K₁₅CuSi₁₆O₁₆N₁₆ [P1] / DFT-r2SCAN / net magnetization 0.0 μB per atom
AuInO₂ [Cmcm] / DFT-r2SCAN / net magnetization 0.0 μB per atom